First-principles data

With r2SCAN meta-GGA, we obtain for MoBe$_4$(110) surface (I4/mmm) a work function of 4.73 eV.
With HSE06 hybrid DFT, we obtain for Al$_2$S$_3$ (R$\bar{3}$m) a calculated band gap of 1.94 eV. When Al2S3 (wurtzite) is measured, the band gap is 4.1 eV (298 K).
Calculations on BaSeO$_3$(001) surface (P2$_1$/m) with r2SCAN meta-GGA yield an ionization potential of 5.64 eV.
With r2SCAN+rVV10, we obtain for BiAsS$_3$ (Pnma) a lowest optical vibration at Γ of -41 cm⁻¹ and a highest vibration at Γ, with the longitudinal shift of 371 cm⁻¹.
With HSE06 hybrid DFT, we obtain for HoCuSeS (P3m1) (remark: 4f levels left out) a calculated band gap of 2.15 eV.
Calculations on Sc2V2O7 (Fd-3m) with r2SCAN+U yield an energy of formation of -3.09 eV per atom.
Calculations on Si$_3$As$_4$ (P$\bar{4}$3m) with r2SCAN meta-GGA yield a bulk modulus of 66 GPa.
Calculations on Ruddlesden–Popper Li$_2$SrTa$_2$O$_7$ (I4/mmm) with the study of doping limits (r2SCAN, against HSE06's band edges) yield a p-type doping limit above the valence-band top of 1.72 eV.